First-principles data

DFT-HSE06 gives Sn on Se's site in Ge4Se3S [P-1] (an ordered alloy, on the 2i site with 3 Ge neighbours at a mean 2.57 Å) a distance from the Sn atom to its nearest neighbour, Ge (charge +4) of 2.71 Å, a displacement of the Sn atom from the lattice site (charge +4) of 1.76 Å, a distance from the Sn atom to its nearest neighbour, Ge (charge +2) of 2.67 Å, a displacement of the Sn atom from the lattice site (charge +2) of 0.70 Å, a distance from the Sn atom to its nearest neighbour, Ge (charge 0) of 2.69 Å and a displacement of the Sn atom from the lattice site (charge 0) of 0.17 Å.